{"formula": "trigonal Y2S2Se", "sg": "P-3m1", "xc": "HSE03", "theoretical Eg [eV]": 2.02}